Simulation summary

cubic Ir6Ca4O19 (I23, No. 197)
functional: r²SCAN
maximum on-site magnetic moment: 0.64 μ_B
μ_0M_s: 0.00 T
magnitude of the spin polarization at the Fermi level: 0.00 %
lowest energy among non-FM spin configurations, referenced to FM: -31 meV per magnetic atom

alpha-YSF
functional: HSE
calculated Eg (direct): 2.28 eV

cubic Mg32Si15Bi (Im-3m, No. 229)
functional: r²SCANh
volume per atom: 21.5 Å3/atom

coesite (SiO2), (010) facet
functional: r²SCAN
remark: may be polar
surface energy σ: 2.57 J/m2
measured: SiO2 (amorphous): mean surface energy = 0.26 J/m² (296 K, total surface energy, anhydrous, heat of solution)

monoclinic Zn3AgCa2 (Cm, No. 8), (11-2) facet
functional: r²SCAN+rVV10
surface energy σ: 0.99 J/m2

rhombohedral ordered Mg0.5Hg0.5Te (R3m, No. 160)
functional: HSEsol
volume per atom: 33.5 Å3/atom

MgBe2Se3 (Cc)
functional: r²SCAN+rVV10
volume per atom: 19.8 Å3/atom

hexagonal SiP2O7 (P6_3/m, No. 176), point defect Mn_i
functional: the study of a defect (r²SCAN, against HSE06's band edges)
formation energy of the defect with the Fermi level at mid-gap, under growth conditions that favour it: 3.51 eV
ΔEf of the interstitial (EF at mid-gap, μ of the pure element): 1.49 eV

cubic Na2O (Fm-3m, No. 225)
functional: r²SCAN
net magnetization: 0.00 μB/atom

BaAu2Ge2 (I4/mmm)
functional: r²SCAN
shear modulus μ: 31 GPa
Young modulus: 82 GPa

cubic BiAl31 (Pm-3m, No. 221)
functional: r²SCAN
enthalpy of formation: 0.06 eV per atom

tetragonal AlAu3Cu4 (P4/mmm, No. 123), (110) facet
functional: r²SCAN
surface energy σ: 1.29 J/m2

orthorhombic Zn3Cs2Te4 (Ibam, No. 72)
functional: r²SCAN
shear modulus μ: 12 GPa
Young modulus: 30 GPa

trigonal NiGeTeO6 (P312, No. 149)
functional: HSE
calculated Eg (direct): 4.63 eV
theoretical density: 6.19 g/cc
formation energy ΔEcp relative to the most competing phases: 14 meV atom⁻¹

CsBSe3 (P21/c)
functional: r²SCAN
CB to CB+1 separation ΔE at the CBM k-point: 0.11 eV
minimum VB1–VB2 splitting over states near the VBM: 0.07 eV
hole effective mass in the lightest direction: 1.39 m₀
effective hole mass mh* along the direction of largest mass: 2.18 m₀
abs(Ev↑ − Ev↓): 0.00 eV
splitting between the top two valence bands at the VBM: 0.24 eV

Sr3Pt2 (R-3), (0001) surface
functional: r²SCAN+rVV10
surface energy σ: 0.77 J/m2

monoclinic Al3Ho2Si2 (C2/m, No. 12), (311) facet
functional: r²SCAN
work function φ: 3.68 eV

tetragonal ordered ZnGa1.875Al0.125GeN4 (I-4, No. 82)
functional: r²SCANh
calculated Eg^SOC: 2.97 eV
theoretical density: 6.06 g/cc
formation energy ΔEcp relative to the most competing phases: 8 meV atom⁻¹

orthorhombic K2O2 (Cmce, No. 64)
functional: r²SCAN
net magnetization: 0.00 μB/atom

Cu2Al3 (P-3m1)
functional: r²SCAN
theoretical density: 4.75 g/cc
formation energy ΔEcp relative to the most competing phases: 29 meV atom⁻¹
cohesive energy: 3.91 eV per atom
total density of states (TDOS) at EF: 0.19 per eV per atom

hexagonal Al3Ta5C (P6_3/mcm, No. 193), (10-10) facet
functional: r²SCAN
r²SCAN ΔE_ads(F): -1.724 eV

orthorhombic Tl2P2S6 (Immm, No. 71)
functional: r²SCAN
theoretical density: 4.31 g/cc
formation energy ΔEcp relative to the most competing phases: -38 meV atom⁻¹
cohesive energy: 3.27 eV per atom

eta-Hf3N2
functional: r²SCAN
enthalpy of formation: -1.61 eV per atom

cubic HgAuPd2 (Fm-3m, No. 225), (110) facet
functional: RPBE
E_ads of CO (RPBE): -0.88 eV
E_ads of COOH (RPBE): -0.01 eV
difference in adsorption energies ΔΔE_ads(CO − COOH) at the RPBE level: -0.88 eV

hexagonal Pt2Si2Sb (P6_3/mmc, No. 194), point defect V_Pt^{0}, Pt-rich limit
functional: r²SCAN
E_f: 1.92 eV

LiScSi2O6 (C2/c), (110) surface
functional: r²SCAN
E_vac − E_VBM: 7.23 eV

Mn2Fe3Ga3 (Pmmm), (001) surface
functional: RPBE
H adsorption energy (RPBE): 0.074 eV

rhombohedral V2Ba3O8 (R-3m, No. 166), point defect Vac_O^{0}
functional: r²SCAN+rVV10
M_tot(with vacancy) − M_tot(pristine): 0.00 μ_B

AgSi15B8P8 (C2)
functional: r²SCAN
net magnetization: 0.00 μB/atom

cubic Cu3Tm3Sb4 (I-43d, No. 220)
functional: r²SCAN
theoretical density: 9.25 g/cc
formation energy ΔEcp relative to the most competing phases: 7 meV atom⁻¹

tetragonal PbSr3Cl8 (I4/mmm, No. 139)
functional: r²SCAN
enthalpy of formation: -2.48 eV per atom

Zr10Al6N (P-31m), no spin
functional: r²SCAN
theoretical density: 5.46 g/cc
cohesive energy: 5.51 eV per atom
total density of states (TDOS) at EF: 0.986 per eV per atom